Q: What does RPBE give for a sheet of Zr2S2SeTe (on the lattice of Mo2S2SeTe) (remark: doubtful)?
A: The electron work function is 4.53 eV.

Task: estimate the PBEsol result for a sheet of MnFeBr4 (+1% uniaxial strain in its plane, at right angles to a shortest lattice vector).
Answer: electron work function 5.22 eV

Q: What does PBE give for a sheet of AlVSe4 (+0.75% biaxial strain in its plane)?
A: The electron work function is 5.55 eV.

Q: What does PBE give for a sheet of Ti3Se5S (+1.5% biaxial strain in its plane)?
A: The electron work function is 5.39 eV.

Task: estimate the PBE result for a sheet of ZrSnSe2Te2 (+3% biaxial strain in its plane) (remark: doubtful).
Answer: electron work function 5.50 eV

Task: estimate the PBE result for a sheet of Hf2TiSe3Te3 (+1% biaxial strain in its plane).
Answer: electron work function 4.96 eV

Q: What does PBEsol give for a sheet of manganese thiophosphate (MnPS3) (on the lattice of MnPSe3)?
A: The electron work function is 5.22 eV.

Task: estimate the revPBE result for a sheet of HfZrSn2Se8 (+1.5% biaxial strain in its plane).
Answer: electron work function 5.69 eV

Q: What does PBEsol give for a sheet of TiPBr (-3% uniaxial strain in its plane, at right angles to a shortest lattice vector)?
A: The electron work function is 5.48 eV.

Q: What does PBE give for a sheet of TiSnSSe3?
A: The electron work function is 5.60 eV.

Q: What does rSCAN give for a sheet of YCI (+1.2% biaxial strain in its plane)?
A: The electron work function is 4.53 eV.

Q: What does RPBE give for a sheet of nickelous oxide (NiO) (on the lattice of SnO) (remark: doubtful)?
A: The electron work function is 4.49 eV.